Computed values

At the r²SCAN-L level, cubic YAuAgAl (F-43m, cubic) shows an average volume per atom of 20 Å³ per atom.